Calculated properties

Q: What does B3LYP-D4/C-PCM with no outer waters give for aqueous [Ca(C3H2O4)(H2O)7] (square antiprismatic, singlet, ligand bound by 1 carboxyl O; ligand, in any protonation state: malonate)?
A: The bond length from Ca to the ligand's carboxyl O is 2.377 Å, the shortest bond length from Ca to water is 2.479 Å and the longest bond length from Ca to water is 2.522 Å.